Calculated properties

## TaNbP in #62
r2SCAN results
absorption of a small sphere in water (400 to 700 nm): 13 μm²/μm³
absorption of a small sphere in water (700 to 1350 nm): 4.5 μm²/μm³